{"formula": "decomposition of adsorbed CHCHCCHCHCHCO to adsorbed CHCHCHCCHCH and adsorbed CO on the Rh(100) surface", "xc": "harmonic transition-state theory on optB88-vdW//rev-vdW-DF2", "remark": "the same calculation in rev-vdW-DF2 missed its lab check on barriers", "log10 k_fwd (s⁻¹) at 200 °C": 4.7, "log10 k_fwd (s⁻¹) at 300 °C": 6.2, "log10 k_fwd (s⁻¹) at 400 °C": 7.4, "log10(k_rev/s⁻¹) at 300 °C, per site at unit coverages": 1.5}
{"formula": "Ir(CH₂CHCH₂)(CO)₃* → Ir(CO)₃* + CH₂CHCH₂* on Ir(211) precovered with 5.5 H atoms/nm²", "case": "in-plane cell area 1.82 nm²", "xc": "harmonic transition-state theory on rev-vdW-DF2", "remark": "this method missed its lab check on clean surfaces' barriers; an adsorbed state may be short-lived; it may split as it lands; the barrier may be far too high, as the path may not begin at the reactant's lowest pose; may be too fast, as any rise to the separated fragments isn't counted", "log10 k_fwd (s⁻¹) at 200 °C": 8.4, "log10 k_fwd (s⁻¹) at 300 °C": 9.1, "log10 k_fwd (s⁻¹) at 400 °C": 9.6}